At the rev-vdW-DF2//r²SCAN+rVV10 level, the reaction 1/2 S2(g) → S(surface) on S-covered Si(100) at 6.8 S atoms/nm², starting from the clean p(2×2) buckled-dimer surface (1.18 nm² surface cell) (remark: r2SCAN+rVV10 missed its lab check on metals; a rebuilt layer, which a real surface needn't reach) shows a mean ΔE_rxn from zero up to this coverage of -2.37 eV and a mean energy of reaction for raising the coverage from 3.4 per nm² to this value of -2.40 eV.

At the r²SCAN+rVV10 level, the reaction HF(g) → HF(surface, split or whole) on α-MoO₃(010) (initially bare) at a coverage of 5.4 HF/nm² (1.29 nm² surface cell) (remark: not checked against measurements; a rebuilt layer, which a real surface needn't reach; the slab may be too thin) shows a mean ΔE_rxn from zero up to this coverage of -0.60 eV and a mean energy of reaction for raising the coverage from 3.1 per nm² to this value of -0.81 eV.

According to RPBE//r²SCAN+rVV10, the reaction HCl(g) → Cl(surface) + 1/2 H2(g) on Cl-adsorbed In₀.₅Ga₀.₅As(110) (θ = 2.7 Cl/nm², initially adsorbate-free surface) (1.46 nm² surface cell) (remark: r2SCAN+rVV10 missed its lab check on metals; a rebuilt layer, which a real surface needn't reach; the alloy is an ordered stand-in) has a mean ΔE_rxn from zero up to this coverage of -0.67 eV.

At the RPBE//r²SCAN+rVV10 level, the reaction H(surface) + 1/2 I2(g) → I(surface) + 1/2 H2(g) on 4H-SiC(000-1):H (1 ML H on the top C layer) after substitution of 12.2 H nm⁻² by I (0.98 nm² surface cell) (remark: r2SCAN+rVV10 missed its lab check on metals; a rebuilt layer, which a real surface needn't reach; on the hexagonally stacked one of this polytype's two terraces) shows a mean ΔE_rxn from zero up to this coverage of 1.80 eV.